Within DD-RSH-CAM, Gd substituting for Ba (GdBa) in rhombohedral barium titanate (remark: this charge state isn't settled) is found to have a Gd–O nearest-neighbour bond length for charge +1 of 2.34 Å, a magnitude of the Gd displacement from its lattice site for defect charge +1 of 0.40 Å, a Gd–O nearest-neighbour bond length for charge 0 of 2.35 Å and a magnitude of the Gd displacement from its lattice site for defect charge 0 of 0.42 Å.

Within r2SCAN, an additional germanium atom in the amorphous Ti₄₂Si₈N₅₀ matrix (starting positions at the largest voids, after relaxation, mean over sites) (remark: not checked against measurements; a learned potential made the glass; an estimate, as the glass settled further at some sites; the glass settled further at some sites) is found to have an E_sol vs. bulk Ge of 0.80 eV.

The etch step (*Si)SiCl3 → *SiCl + SiCl2(g) (SiCl2 leaving; once the site has reacted with 2 HCl) on (2×1)-reconstructed Si₀.₅Ge₀.₅(100) surface with each dimer atom terminated by one chlorine atom (Si site (starting bonds Cl 2.04, Cl 2.04, Cl 2.04, Si 2.38 Å) whose 2.04 Å and 2.38 Å bonds are both broken, cell area 1.22 nm²) was studied in r2SCAN+rVV10 (remark: includes the strain of a crowded layer; one random arrangement of the alloy), where its Si-Cl distance at the transition state (a bond that the reaction forms) equals 2.12 Å, its scissile Si–Cl bond length in the transition structure equals 2.97 Å and its TS bond distance of the Si–Si bond cleaved in the reaction equals 3.00 Å.

An O atom (bonded to 1 In, 1 Ga and 1 Zn; 2.85 Å from the defect) at an O vacancy holding one H (charge +1; as H on metal; the missing O was bonded to 1 Ga and 3 Zn; nearest metals Zn at 1.8 Å, Zn at 1.8 Å, Zn at 2.7 Å, Zn at 2.9 Å and Ga at 2.9 Å) in amorphous indium gallium zinc oxide with an atomic ratio of In:Ga:Zn = 1:3:6 was studied in HSE06 on r2SCAN geometries (remark: such values missed their lab check; a learned potential made the glass; includes a lasting rearrangement of the glass), where its electric quadrupole coupling constant C_Q of the O-17 nucleus equals 5.91 MHz.

A vacancy on O's site in rutile GeO2 [P42/mnm] (neutral, 1e20 defects/cm³, averaged over directions) was studied in r2SCAN + T-matrix and Boltzmann transport (remark: this method missed its lab check; a lower structure may have been missed; this charge state may not be the stable one), where its κph at T = 200 K equals 55.1 W/mK, its κph at T = 400 K equals 28.1 W/mK and its κph at T = 600 K equals 19.1 W/mK.

Within harmonic transition-state theory on rev-vdW-DF2, the reaction Co(acac)2* → Co(acac)* + acac* on Co/Si-terminated CoSi(100) precovered with 1.9 acac per nm² (1.56 nm² cell, acac: acetylacetonate) (remark: this method missed its lab check on clean surfaces' barriers; a lower path may have been missed; only an estimate, as no saddle converged; may be too fast, as any rise to the separated fragments isn't counted) is found to have a log10(kf/s⁻¹) at 200 °C of -15.5, a log10(kf/s⁻¹) at 300 °C of -10.8, a log10(kf/s⁻¹) at 400 °C of -7.4 and a log10 of the reactive sticking coefficient at 300 °C, neglecting site blocking by the layer of -21.5.

rutile TiO₂ with 3 substitutional B_Ti and 1 interstitial B in 12 formula units (space group P1, fully optimized lattice, most stable atomic arrangement found) was studied in r2SCAN+rVV10 (remark: not checked against measurements; the rutile cell is partly reconstructed; the rutile cell can't hold a distortion that may lower it), where its mean titanium–ligand distance equals 1.929 Å, its minimum Ti bond distance d_min equals 1.767 Å, its effective coordination number (ECoN) of Ti equals 5.3, its maximum Ti displacement from the ideal position equals 0.23 Å, its mean boron–ligand distance equals 1.405 Å and its minimum B bond distance d_min equals 1.347 Å.

Within ωB97X-D3(BJ), the Pt(CH₃)₂(CO)₂ + HI → Pt(CH₃)I(CO)₂ + CH₄ TS (protolysis, gas phase) (reaction path with 2S+1 = 1) is found to have an imaginary frequency magnitude of 1123 1/cm, a d(Pt–H) of the additional bond between the reactants of 1.87 Å, a Pt-H Mayer bond order (extra bond between the reactants) of 0.19 and a Σq_Hirshfeld (atoms of reactant 1) of 0.30 e.

An O atom (neighbours Zn at 1.99 Å (which has 4 O), Zn at 2.00 Å (4 O), Zn at 2.06 Å (4 O), In at 2.20 Å (4 O); 2.74 Å from the defect) at an O vacancy (charge +2; the missing O was bonded to 1 In and 3 Zn; nearest metals Zn at 2.3 Å, Zn at 2.3 Å, Zn at 2.5 Å, In at 2.5 Å and Zn at 3.1 Å) in amorphous In-Zn oxide (In:Zn = 1:3) was studied in r2SCAN with half a core hole (remark: such values missed their lab check; a learned potential made the glass; includes a lasting rearrangement of the glass), where its shift in the O K-edge absorption threshold with respect to the same atom without the defect equals -0.35 eV and its defect-induced shift of the same atom's O K-edge absorption centroid equals 0.01 eV.

Within r2SCAN, the N–Y complex (NO–YZr) in monoclinic zirconia [P2₁/c, monoclinic] (lowest formation energy configuration for each q) (remark: the supercell may bias an open shell's anisotropy; not checked against measurements) is found to have a lowest principal value of the defect elastic dipole, q = +3, Fermi energy at the valence-band maximum (expansion positive) of 10.4 eV, a middle eigenvalue of the elastic dipole tensor, charge state +3, EF at the valence band maximum (positive for lattice expansion) of 12.8 eV and a most positive principal value of the elastic dipole tensor for charge state +3, Fermi level pinned at the VBM (positive for an expansive defect) of 21.0 eV.

an extra carbon atom in an interstitial position near the SiO₂/SiC(11-20) boundary (4H polytype) (1.3 Å into the amorphous SiO2 from interface 2, bonded to 1 C + 1 H + 1 O + 1 Si at charge +2, bonded to 1 O + 2 Si at charge -2) was studied in r2SCAN (remark: one site in one model; shallow levels aren't counted; the defect moves or rebonds away from this site), where its thermodynamically stable charge state with EF at the 4H-SiC valence band maximum equals 2 e and its defect charge state with the Fermi level at the conduction band edge of 4H-SiC equals 0.00 e.

Within r2SCAN with a full core hole, an O atom (of a hydroxyl; neighbours In at 2.23 Å (which has 6 O), In at 2.26 Å (5 O); H at 0.971 Å; 0.97 Å from the defect) at interstitial H (charge +1; as a hydroxyl; nearest metals In at 2.6 Å, In at 2.6 Å, In at 2.8 Å, Ga at 2.8 Å and Ga at 3.0 Å) in In-Ga-O in the amorphous phase (In:Ga at. ratio 2:1) (1 eV broadening, energies calibrated against the measured ZnO peak) (remark: not checked against measurements; a learned potential made the glass) is found to have a σ_peak (O K-edge absorption, 1st of 3 peaks) of 1.24 Mb, a cross section at the 2nd of 3 maxima in the O K-edge NEXAFS of 1.20 Mb and a peak absorption cross section σ_peak at the oxygen K edge (3rd peak out of 3) of 0.38 Mb.

the elementary step *SiHCl₃ → *SiHCl₂ + *Cl on Si-terminated C54-TiSi₂(111) in the presence of 8.8 preadsorbed CH₃ per nm² (slab area 1.36 × 10⁻¹⁴ cm² per cell) was studied in r2SCAN+rVV10//rev-vdW-DF2 (remark: the same calculation in rev-vdW-DF2 missed its lab check on clean surfaces' barriers; the surface itself rearranges; the layer rearranges into a higher form than its reference, and a lower one may exist; may include a further rebuilding of the surface; a lower path may have been missed), where its energy barrier for the surface reaction from the adsorbed initial state equals 2.36 eV and its ETS − E(gas-phase reactant) equals 1.96 eV.

An In atom (with a share of the trapped electrons; neighbours O at 2.17, 2.19, 2.29 and 2.32 Å; nearest metal Zn at 2.57 Å; 4.3 Å from the defect) at interstitial H (charge -1; as a hydroxyl; nearest metals Zn at 2.3 Å, Ga at 2.3 Å, In at 2.5 Å, Ga at 2.8 Å and Ga at 3.0 Å) in amorphous indium gallium zinc oxide with an atomic ratio of In:Ga:Zn = 1:4:1 was studied in r2SCAN (remark: such values missed their lab check, which had only other elements; a learned potential made the glass; metals trap two of the electrons, and in HSE06 such forms are almost never as stable as charge +1), where its ¹¹⁵In nuclear quadrupole coupling constant (C_Q) equals 395 MHz and its η (EFG) equals 0.30.

the W(100) surface carrying 5.0 adsorbed fluorine atoms per nm², with no termination before adsorption (periodic surface cell, 0.80 nm² in area) was studied in r2SCAN+rVV10 (remark: from a provisional projection; r2SCAN+rVV10's magnetism here may be an artefact), where its ⟨ICOHP⟩ of intact W–W back bonds, before modification, surface W sites taking up 1 added F equals -2.53 eV and its final-state average ICOHP of the unbroken back bonds to W of surface W atoms having 1 added F neighbors equals -1.93 eV.

Within r2SCAN-D4/SMD//B3LYP-D4 with no outer waters, the aqueous conversion of [TiF(OH)3(H2O)2]⁻ (distorted octahedral, doublet) to [TiF(OH)3]⁻ (tetrahedral, doublet) (H₂O(l) used to balance the equation) (remark: not checked against measurements) is found to have a standard Gibbs energy change (ΔG°, 25 °C) of 4.4 kJ/mol.